DFT results

Task: estimate the r²SCAN result for F on O's site next to Ge on La's site in hexagonal La2O3 in P-3m1 (charge 0, on the O site with 4 La at 2.37 to 2.45 Å) (remark: such values missed their lab check, which had only other elements).
Answer: La 3d binding-energy shift from the defect-free crystal in the initial-state approximation (average of 2 atoms 3.3 Å from the defect center) 0.17 eV, ΔEB(La 3d) w.r.t. perfect bulk (initial-state approx., 1 atom, 3.4 Å from defect center) 0.14 eV, La 3d binding-energy shift from the defect-free crystal in the initial-state approximation (average of 2 atoms 4.2 Å from the defect center) 0.11 eV, ΔEB(La 3d) w.r.t. perfect bulk (initial-state approx., 1 atom, 5.3 Å from defect center) -0.33 eV and ΔEB(La 3d) w.r.t. perfect bulk (initial-state approx., 1 atom, 5.4 Å from defect center) -0.29 eV